When the (021) face of orthorhombic YSn$_2$ intermetallic (Cmcm, orthorhombic) is calculated with r²SCAN, the workfunction is 4.35 eV. We ran a hydrogen-like model (on r2SCAN's band mass) on substitutional Mo on the Cd site (Mo$_{\mathrm{Cd}}$) in tetragonal Cd$_2$OTe (I$\bar{4}$2d, tetragonal) (remark: a hydrogen-like estimate) and found that its depth of the defect donor level from the conduction band edge (HSE06 hybrid functional) is 0.00 eV. When rhombohedral Zn$_2$Sc$_2$O$_5$ (zinc scandium oxide) (R3m, rhombohedral) is calculated with TASK, the calculated TASK lowest direct band gap minus fundamental band gap is 0.38 eV. We ran HSE on orthorhombic Ba$_3$SnO$_5$ (barium tin oxide) (Amm2, orthorhombic) and found that its calculated smallest direct gap is 4.16 eV and its calculated E$_g$ (with SOC) is 4.03 eV.